| Compound | Symmetry | Case | Theory | Remark | (+/−) charge transition level above the VBM [eV] | (+/−) charge transition level below the CBM [eV] |
|---|---|---|---|---|---|---|
| Ag2GeS3 | Cmc2_1 | native silver interstitial (Ag_i) | HSE06 | further charges may be stable | 1.53 | 0.10 |